Calculated properties

Ga substituting for Al near the a-Al₂O₃/a-InGa₃Zn₂O₈ interface, d = 5.1 Å from interface 1 into a-Al₂O₃, local coordination 6 × O / TASK (remark: one site in one model; shallow levels aren't counted) / stable charge across the gap of amorphous InGa3Zn2O8 0.00 e